Simulation summary

We ran PBEsol on the rubidium lithium strontium phosphide Rb2Li2SrP2 (R-3m, no. 166) and found that its lowest optical phonon at the zone centre (negative if imaginary) is 45.61 cm⁻¹.